First-principles data

Al-site Ni at the symmetric tilt grain boundary with (101) boundary plane and [010] tilt axis in θ-CuAl2 (replacing aluminum 2.4 Å from the grain-boundary plane, one solute atom for every 0.92 nm²) was studied in DFT-r2SCAN (remark: not checked against measurements; a lower structure of the clean boundary exists), where its segregation energy relative to a substitutional site in bulk CuAl2 (negative = favorable segregation) equals -0.21 eV.